The reaction NiCp2 → Ni(C5H5)* + C5H5* (NiCp2 = bis(cyclopentadienyl)nickel) on bare TiN(100) (1.16 nm² cell) was studied in optB88-vdW//r²SCAN+rVV10 (remark: r2SCAN+rVV10 missed its lab check on barriers; from a constrained structure, not a true saddle; the adsorbed molecule has a nearly broken bond), where its activation barrier from the adsorbed state equals 0.41 eV. The reaction Ru(EtCp)* + H2 → RuH* + EtCpH on amorphous HfO2 with 6.7 OH per nm², carrying the product of O-H* + Ru(EtCp)(dmpd) → O-Ru(EtCp)* + Hdmpd (1.19 nm² cell, gas at 10 Pa) was studied in transition-state theory on HSE06-D3(BJ)//r²SCAN+rVV10 (remark: not checked against measurements; from a constrained structure, not a true saddle; one patch of a glass that a learned potential made; the reference surface relaxed to a lower form; with estimated vibrations), where its activation energy for reaction out of the adsorbed state from the Arrhenius equation at 250 °C equals 0.74 eV, its log10 of the first-order rate constant for reaction of the adsorbed species, in s⁻¹, at 250 °C equals 5.7 and its log10 of the reaction probability at 250 °C equals -28.4. The reaction O-H* + LaCp3 → O-La(C5H5)2* + CpH (LaCp3 = tris(cyclopentadienyl)lanthanum) at a full inhibitor layer of (dimethylamino)trimethylsilane (bound by SiMe3(NMe2) + H* → SiC3H9* + C2H7N; 2.8 per nm²) on amorphous SiO2 with 4.1 OH/nm² (cell footprint 1.45 nm²) was studied in rev-vdW-DF2//r²SCAN+rVV10 (remark: not checked against measurements; a spectator ligand has slipped on or left its metal; one patch of a glass that a learned potential made; the slab has a lower form), where its TS energy relative to separated reactants equals 2.22 eV, its transition-state energy difference between the inhibited and uninhibited surfaces (inhibited − uninhibited, each at its best site) equals 2.95 eV and its adsorbed-product state energy with respect to the isolated reactants equals 1.82 eV.